## RhPt$_2$Ni$_2$Al$_5$, (110) surface slab, ~8 Å thick, indexed on the ordered crystal's axes, outermost Pt replaced by Ag
HSE results
density of states N(E) averaged over approximately E$_F$ ± 0.2 eV: 0.319 states/eV per atom

## Sc$_2$RhZn (space group Fm$\bar{3}$m, No. 225), (110) surface, film thickness 11.5 Å
r2SCAN+rVV10 results
remark: doubtful
density of states N(E) averaged over approximately E$_F$ ± 0.2 eV: 0.660 states/eV per atom

## Mg$_2$Zn$_3$Al$_2$ (space group C2/m, No. 12), (110) surface, film thickness 11.1 Å
r2SCAN+D4 results
density of states N(E) averaged over approximately E$_F$ ± 0.2 eV: 0.329 states/eV per atom

## Nb$_6$VPt (space group I4/mmm, No. 139), (100) surface, film thickness 11.4 Å
optB88-vdW results
density of states N(E) averaged over approximately E$_F$ ± 0.2 eV: 1.055 states/eV per atom

## CoAuSn$_4$ (space group P4/mmm, No. 123), (101) surface, film thickness 11.1 Å
r2SCAN+rVV10 results
density of states N(E) averaged over approximately E$_F$ ± 0.2 eV: 0.464 states/eV per atom

## Cu$_3$Ge (tricopper germanide) (space group Pm$\bar{3}$m, No. 221), (311) surface, film thickness 4.4 Å
GAM results
density of states N(E) averaged over approximately E$_F$ ± 0.2 eV: 0.242 states/eV per atom

## MoPt5 (space group Cmmm)
r²SCAN results
density of states N(E) averaged over approximately E$_F$ ± 0.2 eV: 1.050 states/eV per atom

## CaTl$_3$ (space group Pm$\bar{3}$m, No. 221), (311) surface, film thickness 7.2 Å
HSE results
density of states N(E) averaged over approximately E$_F$ ± 0.2 eV: 0.524 states/eV per atom